Crystal & Symmetry & System & Functional & Remark & Result & measured \\
\hline
AuPd & Pmma & - & r²SCAN & - & bulk modulus 168 GPa & - \\
ordered Ba$_{2}$Si$_{0.5}$Ge$_{0.5}$ & R$\bar{3}$m & - & r²SCAN & - & shear modulus (Hill average) 11.67 GPa; Young's modulus (Hill average) 29.85 GPa; elastic constant C11 37.16 GPa; elastic constant C12 13.14 GPa; elastic constant C13 17.17 GPa & - \\
Ni$_{2}$Pt$_{7}$ & P$\bar{3}$1m & +2.4% biaxial strain in the (11-20) plane, other dimensions held & SevenNet-0 (machine-learned potential) & - & energy relative to the unstrained cell 23.05 meV/atom; mean in-plane stress, positive in tension 9.841 GPa & - \\
CSi & P4$_{2}$/mnm & -1% uniaxial strain along [100] & evGW@r2SCAN & - & theoretical band gap 3.25 eV & unstrained CSi (4H, P63mc): band gap = 3.2 eV (298 K) \\
rhombohedral ordered MgS₀.₂Se₀.₂Te₀.₆ & R3m & uniaxial strain ε = -1.6% along [0001] & LDA & - & energy relative to the unstrained cell 1.177 meV/atom; uniaxial stress, positive in tension -0.770 GPa & - \\
Al$_{2}$Ru & Fddd & - & PET-OMAD-S (machine-learned potential) & - & shear modulus (Hill average) 96.13 GPa; Young's modulus (Hill average) 241.6 GPa; energy relative to the I4/mmm structure -30.35 meV/atom; Poisson's ratio (Hill average) 0.257; longitudinal speed of sound in a polycrystal 6.842 km/s; transverse speed of sound in a polycrystal 3.916 km/s & - \\
H$_{2}$PdRb$_{2}$ & I4/mmm & - & r2SCAN+D3(BJ) & - & volume 22.8 Å³/atom & - \\
Cs$_{2}$S$_{3}$TeY$_{2}$ & P3m1 & -3% biaxial strain in the (0001) plane & r²SCAN & without LO-TO splitting & highest zone-center phonon 305 cm-1 & - \\